Calculated properties

formula & symmetry & functional & atomic volume [Å³/atom] \\
\hline
tetragonal ScRh2Ge & P4/mmm, #123 & r2SCAN meta-GGA & 15.0 \\
FeNi4Zn3 & P4/mmm & r2SCAN meta-GGA & 11.5 \\
orthorhombic Hf11Ni4Zn9 & Cmmm, #65 & r2SCAN meta-GGA & 16.9 \\
Ca2AgGa7 & P4mm & r2SCAN meta-GGA & 19.8 \\
monoclinic KVMo2O8 & C2/c, #15 & r2SCAN+U & 16.6 \\
orthorhombic SrLaAuTe3 & Cmcm, #63 & r2SCAN+rVV10 & 32.1 \\
monoclinic Li3BiBr6 & C2, #5 & r2SCAN+rVV10 & 26.2 \\
Ag4SnBi & F-43m & r2SCAN meta-GGA & 21.1 \\